Simulation summary

Q: What does DFT (r2SCAN) give for Mo2Mn6P3 in Pmmn?
A: The mean atoms-in-molecules (AIM) basin volume for Mo is 14.6 Å3, the mean atoms-in-molecules (AIM) basin volume for Mn is 10.9 Å3 and the mean atoms-in-molecules (AIM) basin volume for P is 15.2 Å3.

Task: estimate the DFT (r2SCAN) result for YInGe in Cmcm, orthorhombic.
Answer: Drude plasma energy ħΩ_p 3.76 eV, root-mean-square Fermi velocity 6.42 ×10⁵ m/s, product of resistivity and mean free path 24.0 ×10⁻¹⁶ Ω m², lowest free-carrier plasma energy 3.17 eV, max. plasma freq. 4.29 eV and resistivity–mean free path product along the best axis 17.2 ×10⁻¹⁶ Ω m²

Q: What does r²SCAN+rVV10 give for C11H12F2N4O3 in P2_1, monoclinic?
A: The mh* (∥ b) is 3.9 m₀ and the hole effective mass along the a axis is 7.6 m₀.

Task: estimate the r²SCAN+rVV10 result for Ba2HfS4 in Pnma.
Answer: nearest-neighbour Hf–S distance 2.34 Å and nearest-neighbour Ba–S distance 3.08 Å

Q: What does r²SCAN+rVV10 give for CsKS3 in Cmc2_1, orthorhombic?
A: The formation energy per atom is -1.00 eV per atom.

Task: estimate the r²SCAN shifted to the HSE06 gap result for Pb2HgO2BrCl in Cm, monoclinic.
Answer: refractive index in the long-wavelength limit 2.23, high-frequency relative permittivity 4.97, real refractive index (589 nm) 2.33, long-wavelength Δn 0.101, birefringence at a wavelength of 589 nm 0.115 and Abbe number 17

Task: estimate the DFT (r2SCAN) result for Ba3CuSn3 in C2/m, monoclinic.
Answer: 5d-projected local density of states at the Fermi level per eV per barium atom 0.41, 3d-projected local density of states at the Fermi level per eV per copper atom 0.13, 5s-projected local density of states at the Fermi level per eV per tin atom 0.009 and 5p-projected local density of states at the Fermi level per eV per tin atom 0.54

Task: estimate the r²SCAN+rVV10 result for PdZrTe2 in P21/c.
Answer: occupation n_4d per Pd atom 9.3, palladium 4d band centre (filled states only, Fermi level at zero) -3.40 eV, occupation n_4d per Zr atom 2.9, zirconium 4d band centre (filled states only, Fermi level at zero) -2.70 eV, occupation n_5s per Te atom 1.8 and tellurium 5s band centre (filled states only, Fermi level at zero) -11.31 eV

Q: What does r²SCAN+U give for Rb3SrMn2F9 in P-3m1?
A: The effective mass of electrons is 0.50 m₀.

Task: estimate the DFT (r2SCAN) result for Na2CuMnO4 in P2/m.
Answer: average spin moment ms per Mn site including the moments it induces 3.95 Bohr magnetons

Task: estimate the DFT (r2SCAN) result for MgHfPd in P4/nmm.
Answer: ε2^inter(0.5 eV) 29, ε2^inter(0.75 eV) 29, ε2^inter(1 eV) 19, ε2^inter(1.25 eV) 16, ε2^inter(1.5 eV) 19 and ε2^inter(2 eV) 21

Task: estimate the DFT (r2SCAN) result for LaMg2Pd2Sn2 in R-3m, rhombohedral.
Answer: EFG Vzz (La) 1.46 ×10²¹ V/m², electric field gradient asymmetry η at the lanthanum nucleus 0.00, magnitude of the La quadrupole coupling constant 7.25 MHz, frequency of the uppermost La NQR line 1.55 MHz, EFG Vzz (Mg) 0.80 ×10²¹ V/m² and electric field gradient asymmetry η at the magnesium nucleus 0.00

Q: What does DFT (r2SCAN) give for Ra2ZnReO6 in Fm-3m, cubic?
A: The ε2^inter(0.5 eV) is 1.6, the ε2^inter(0.75 eV) is 0.11, the ε2^inter(1 eV) is 0.00, the ε2^inter(1.25 eV) is 0.00, the ε2^inter(1.5 eV) is 0.00 and the ε2^inter(2 eV) is 0.00.

Task: estimate the DFT (r2SCAN) result for SrLaON in P4/mmm, tetragonal.
Answer: magnitude of the La quadrupole coupling constant 73.1 MHz, frequency of the uppermost La NQR line 15.7 MHz, EFG Vzz (O) 0.24 ×10²¹ V/m², electric field gradient asymmetry η at the oxygen nucleus 0.00, magnitude of the O quadrupole coupling constant 0.148 MHz and frequency of the uppermost O NQR line 0.044 MHz

Q: What does r²SCAN+rVV10 give for BiIn2CrS6 in P2_1/m, monoclinic?
A: The formation energy per atom is -0.64 eV per atom.

Task: estimate the DFT (r2SCAN) result for Rb3Er(PO4)2 in P-3m1, trigonal (remark: 4f levels left out).
Answer: pressure coefficient of the band gap dE_g/dP 122 meV/GPa, calculated band-gap deformation potential dE_g/d ln V -6.67 eV, calculated derivative of the smallest direct gap with respect to ln V -6.73 eV and hydrostatic bulk modulus 54.8 GPa

Q: What does r²SCAN+U give for Bi3MoO7 in C2, monoclinic?
A: The total magnetic moment per atom is 0.00 μB/atom.

Task: estimate the r²SCAN+rVV10 result for K3NdHo2Te6 in C2/m, monoclinic.
Answer: hole effective mass along the a axis 0.38 m₀, mh* (∥ b) 0.38 m₀ and hole effective mass perpendicular to the ab plane 2.2 m₀

Q: What does hybrid DFT (HSE06) give for Mg30CrSnO32 in P4/mmm, tetragonal?
A: The calculated energy gap is 2.72 eV.

Q: What does DFT (r2SCAN) give for Nb3CSe3 in P2_1/m, monoclinic?
A: The wavelength at the reflectance minimum is 420 nm and the reflectance R(λ_dip) is 34 %.

Q: What does DFT (r2SCAN) give for RhPdZn6 in Fmmm, orthorhombic?
A: The reflectance at 450 nm is 56 %, the reflectance at 550 nm is 66 %, the reflectance at 633 nm is 71 % and the reflectance at 650 nm is 72 %.

Q: What does DFT (r2SCAN) give for Pd3PtCu4 in P4/mmm, tetragonal?
A: The K0 is 182 GPa.

Q: What does r²SCAN+rVV10 give for Y8SiTe3Se3 in R-3m, rhombohedral?
A: The real relative permittivity (n² − k²) at 633 nm is -0.83 and the imaginary dielectric function ε2(633 nm) is 8.0.

Q: What does DFT (r2SCAN) give for YCu3Te3 in R-3?
A: The mean atoms-in-molecules (AIM) charge on Y is 1.80 e, the mean atoms-in-molecules (AIM) charge on Cu is 0.22 e and the mean atoms-in-molecules (AIM) charge on Te is -0.82 e.